DFT results

r²SCAN+U predicts that MgV2O4 (space group I41/a) has a net moment of 0.00 μB/atom. r²SCAN+U gives LiNd3CuHf(SO4)4(TeO3)4 (space group P1) (remark: 4f moments left out; the magnetic order is undecided) a net moment of 0.02 μB/atom. r²SCAN predicts that KTaAs2 (space group R-3m) has a net moment of 0.00 μB/atom. r²SCAN+rVV10 gives K₄Bi₂S (space group C2/m, no. 12) a net moment of 0.00 μB/atom.